r²SCAN gives tetragonal ZrCoIn₅ (P4/mmm) an interband ε2 (0.5 eV) of 23, an interband ε2 (0.75 eV) of 25, an interband ε2 (1 eV) of 27, an interband ε2 (1.25 eV) of 27, an interband ε2 (1.5 eV) of 24 and an interband ε2 (2 eV) of 22.